Calculated properties

| Crystal | Symmetry | Case | Method | Remark | Result |
|---|---|---|---|---|---|
| Ba₂Cu₂O₃S | Fmmm | - | HSE12s | - | transverse elastic wave velocity in the polycrystal 2.727 km s⁻¹; Debye temperature from elastic constants 348.8 K |
| Au₇Pd₅ | - | (100)-oriented film, thickness ≈ 13 Å, indexed as {10-12} in the underlying hexagonal cell, Cd substituted for the outermost Au | DFT (r2SCAN) | - | density of states N(E) averaged over approximately E_F ± 0.2 eV 0.442 states/eV per atom |
| Ce5Fe2B6 | R-3m | neutral Ce vacancy (17-fold site), 52-atom cell | DFT (PBEsol) | doubtful: this method may have relaxed the cell to another structure than the given one | density of states N(E) averaged over approximately E_F ± 0.4 eV 1.179 states/eV per atom |
| As₃La₈NP₃ | R3̄m | neutral missing La atom (5-fold site), 30-atom supercell, referenced to the pure elements | PET-MAD-S 1.6 (machine-learned potential) | - | formation enthalpy 3.30 eV |
| HgS₃Se₂Zn₄ | Imm2 | - | HISS | - | electron effective mass 0.17 m_e |
| Mg2SeTe | R-3m | - | DFT (PBEsol) | - | computed VBM–CBM gap 0.48 eV |
| Co₄Ni₂Pt | R3m | (112̄0) surface plane, 3.8 Å slab | DFT (r2SCAN) | - | mean distance to the closest neighbouring atom 2.337 Å; extent of the slab's atomic coordinates along the surface normal 2.848 Å; shortest nearest-neighbor distance 2.174 Å |
| C₂TeY₄ | P2₁/m | neutral missing Y atom (14-fold site), 28-atom supercell, referenced to the pure elements | DFT (r2SCAN) | - | formation enthalpy 2.46 eV |
| MAX-phase CGaTa₂ | - | - | DFT (r2SCAN) | - | density of states N(E) averaged over approximately E_F ± 0.4 eV 0.330 states/eV per atom |
| CuGe₂Pt₃Sc₃ | P6̄2m | (101̄0) surface plane, 5.7 Å slab | DFT (r2SCAN) | - | γ_surf 1.84 J m-2 |
| pyrite-type palladium diselenide | - | (0 0 1) surface plane, 9.3 Å slab | DFT-LDA | - | density of states N(E) averaged over approximately E_F ± 0.2 eV 0.467 states/eV per atom |
| Ag₂CaGaS₄ | I4̄2m | (1 0 0) surface plane, 10.2 Å slab | DFT (r2SCAN) | - | γ_surf 0.44 J m-2 |
| InGa4PSb4 | R3m | neutral P-on-Sb antisite (site 3 of 4), 30-atom cell | HISS | - | density of states N(E) averaged over approximately E_F ± 0.4 eV 0.029 states/eV per atom |
| Pd₂S₃ | Pmmn | 2D sheet, 1-layer slab | HISS | doubtful: this k-mesh is coarse for a metal | EA 4.31 eV |
| Al₆CoCu₂Ir | P3m1 | Mn dopant on an Ir site, substituted fraction x = 1/4 | r2SCAN+rVV10 | - | density of states N(E) averaged over approximately E_F ± 0.4 eV 0.352 states/eV per atom |
| MoP₄Ta₂W | P6̄m2 | Nb dopant on a Ta site, substituted fraction x = 1/8 | DFT (PBEsol) | - | density of states N(E) averaged over approximately E_F ± 0.4 eV 0.413 states/eV per atom |
| LiThNSe | R-3m | Pb substituting for Li, 1 in 8 | DFT (PBEsol) | doubtful: the moment doesn't fit the electron count, so bands are partly filled on this k-mesh | computed largest E_g near the Fermi energy 1.236 eV; computed electronic gap between occupied and empty levels 0.000 eV |
| As₂Ir₂Sr | I4/mmm | (1 0 0) surface plane, 6.1 Å slab | DFT (r2SCAN) | - | γ_surf 1.10 J m-2 |
| full-Heusler AlCo₂Mn | - | Ti dopant on a Mn site, substituted fraction x = 1/8 | DFT (r2SCAN) | doubtful | substitution energy E_sub -1.06 eV |
| rubidium perrhenate (RbReO₄) | I4₁/a | (0 0 1) surface plane, 16.2 Å slab | BEEF-vdW | - | computed VBM–CBM gap 4.42 eV |
| Al₂Co₃Mg | P4/mmm | (1 1 0) surface plane, 4.0 Å slab | PBEsol+DMFT | - | largest local d moment surviving at long times in the paramagnet 0.743 μ_B; largest instantaneous d-shell moment m_inst 1.487 μ_B; quasiparticle mass renormalization 2.278 |
| corundum-type indium sulfide | - | (112̄0) surface plane, 9.9 Å slab | PBEsol+D3(BJ) | - | γ_surf 0.87 J m-2 |
| AlCaMgPt₂ | I4̄m2 | (1 0 0) surface plane, 10.2 Å slab | r2SCAN+D3(BJ) | - | WF 3.70 eV |
| Hg₃Te₅Zn₂ | Imm2 | (1 0 0) surface plane, 6.7 Å slab | hybrid DFT (HSE06) | - | VBM depth below vacuum 5.49 eV |
| Co₇Ge₃Si | P3m1 | Cu dopant on a Co site (next to 6 Co, 2 Ge and 3 Si), substituted fraction x = 1/21 | DFT (r2SCAN) | - | a 3.920 Å; lattice parameter c 9.961 Å; doped-site bond distance d_avg, averaged over the 11 nearest neighbours 2.502 Å; relative change in volume per atom 0.325 % |
| CHf₂N₂Ti | P3̄m1 | neutral missing Hf atom, 24-atom supercell, referenced to the pure elements | PET-MAD-S 1.6 (machine-learned potential) | - | formation enthalpy 5.34 eV |
| Cu₂InSc₂ | P4/mbm | (1 0 0) surface plane, 14.3 Å slab | optB86b-vdW | - | WF 3.60 eV |
| VPt2SSe5 | Cm | sheet, 1 layer | MVS | - | net magnetic moment μ 0.11 μB/atom |
| ZrNi2Ga | - | (110) film, about 8 Å thick, with In for the outermost Ga | DFT (PBEsol) | - | WF 3.95 eV |
| Ga₂Ir₃La₃ | Cmcm | (1 1 0) surface plane, 7.8 Å slab | DFT (r2SCAN) | - | computed VBM–CBM gap 0.00 eV |
| Mo₃Ti₄ | C2/m | (0 0 1) surface plane, 10.4 Å slab | hybrid DFT (HSE06) | doubtful: it includes the strain energy of another functional's geometry | γ_surf 2.57 J m-2 |
| B₂CS | I4̄2d | (1 1 0) surface plane, 10.2 Å slab | HSEsol | - | EA 4.24 eV |